{"formula": "amorphous In-Zn oxide (In:Zn = 1:2)", "case": "O atom (of a hydroxyl; neighbours In at 2.10 Å (which has 6 O), Zn at 2.11 Å (4 O), Zn at 2.43 Å (5 O); H at 0.968 Å; 0.97 Å from the defect) at interstitial H (charge +1; as a hydroxyl; nearest metals Zn at 2.5 Å, In at 2.6 Å, Zn at 2.6 Å, Zn at 2.6 Å and In at 3.0 Å)", "xc": "r²SCAN", "remark": "not checked against measurements; a learned potential made the glass; includes a lasting rearrangement of the glass; without the cell's charged background, about 0.2 eV higher per unit of positive charge; with the core hole its sign may differ", "initial-state oxygen 1s core-electron binding energy minus its mean value in the film without defects [eV]": 0.55, "initial-state ΔBE(O 1s) vs. the same atom without the defect [eV]": 0.88}
{"formula": "amorphous InGaZnO4 (cooled at 3 K/ps)", "case": "O atom (of a hydroxyl; neighbours Ga at 1.90 Å (which has 4 O), Zn at 2.03 Å (4 O), Zn at 2.15 Å (5 O); H at 1.022 Å; 1.02 Å from the defect) at interstitial H (charge -1; as a hydroxyl; nearest metals Ga at 2.3 Å, Zn at 2.4 Å, Zn at 2.5 Å, Zn at 2.6 Å and In at 2.6 Å)", "xc": "r²SCAN", "remark": "not checked against measurements; a learned potential made the glass; it may ionize in a larger cell; metals trap two of the electrons, and in HSE06 such forms are almost never as stable as charge +1; without the cell's charged background, about 0.2 eV higher per unit of positive charge; with the core hole its sign may differ", "initial-state oxygen 1s core-electron binding energy minus its mean value in the film without defects [eV]": 0.29, "initial-state ΔBE(O 1s) vs. the same atom without the defect [eV]": 0.90}